DFT results

Ta12Os3Ru (I4/mmm, tetragonal) by PET-OMat-S (machine-learned potential) → bulk modulus 230 GPa
Zr7C3N4 (C2/m), neutral N interstitial, 42-atom cell, from the pure elements by r²SCAN+SOC → formation energy 2.38 eV
FrCsTeCl6 (F-43m) by PET-MAD-S 1.6 (machine-learned potential) → bulk modulus 15 GPa
AlB2-type CrB2, Re substituting for Cr (Re_Cr), substituted fraction x = 1/8 by HSE06 → density of states within about 0.4 eV of the Fermi level 0.185 states/eV per atom, spin polarisation near the Fermi level 24.42 %, net spin moment of the cell 16.75 μB, largest spin moment on one atom 2.579 μB
YHfNi2Al4 (Amm2, orthorhombic), neutral Al on the Ni site (Al_Ni) (next to 6 Al and 3 Hf), supercell size: 32 atoms by PBEsol → density of states within about 0.4 eV of the Fermi level 0.389 states/eV per atom
NiAs-type ScTe (P63/mmc), Mo substituting for Sc, 1 in 24 by r²SCAN+SOC → density of states within about 0.4 eV of the Fermi level 0.751 states/eV per atom
CaPtPdGa2 (P4/nmm, tetragonal) by PET-OMAD-S (machine-learned potential) → volume 18.4 Å³ per atom
W2TiMoSe8 (Pmm2, orthorhombic), neutral Se self-interstitial (Se_i), supercell size: 24 atoms by HSE06 (remark: doubtful: the cells may differ in a second way, such as a distortion that only some of them made, so their differences needn't come from the stated change) → density of states within about 0.4 eV of the Fermi level 0.255 states/eV per atom
AuInSn(110) surface (F-43m, cubic), film thickness 7.0 Å by LDA → work function 4.39 eV
BaZrN2, thin film exposing the (100) face, ca. 10 Å thick by HSE06 → calculated band gap 1.97 eV
wurtzite BP(10-10) surface (P63mc, hexagonal), film thickness 16.5 Å by LDA → electron affinity 4.71 eV
WNi4 (I4/m, tetragonal), Mo substituting for W (Mo_W), 16.7% Mo substitution by HSE06 → density of states within about 0.4 eV of the Fermi level 0.538 states/eV per atom
NbWS3Te (Pm, monoclinic), neutral Nb-site vacancy (V_Nb), supercell size: 36 atoms by r²SCAN+D3(BJ) → density of states within about 0.4 eV of the Fermi level 0.433 states/eV per atom
YAu (Cmcm), (100) surface, 7.4 Å film by r2SCAN → mean distance to the nearest neighbour 2.935 Å, distance between the film's outermost nuclei 5.567 Å, shortest distance between two atoms 2.886 Å
Ti5Si(10-10) surface (R32, rhombohedral), film thickness 7.2 Å by BEEF-vdW → work function 3.59 eV
Ba2Sr4Bi3O2 (I4/mmm, tetragonal) by MACE-MPA-0 (machine-learned potential) → lowest optical phonon at the zone centre (negative if imaginary) 32.49 cm⁻¹